Q: What does a constant relaxation time in r2SCAN with spin-orbit coupling give for CsPbSb (#44) (temperature: 600)?
A: The intrinsic (undoped) thermoelectric power at 600 K is 202 μV/K.

Task: estimate the Boltzmann transport at a constant relaxation time (r2SCAN's bands fitted to HSE06's, with spin-orbit coupling) result for KTaTe<sub>2</sub> (#194) (temperature: 600, bands: hse06).
Answer: intrinsic (undoped) thermoelectric power at 600 K 81 μV/K

Task: estimate the Boltzmann transport at a constant relaxation time (r2SCAN's bands fitted to HSE06's, with spin-orbit coupling) result for lead monotelluride (#194) (temperature: 600, bands: hse06).
Answer: intrinsic (undoped) thermoelectric power at 600 K -16 μV/K

Q: What does a constant relaxation time in r2SCAN with spin-orbit coupling give for Hg2O (P-1) (temperature: 600)?
A: The intrinsic (undoped) thermoelectric power at 600 K is -30 μV/K.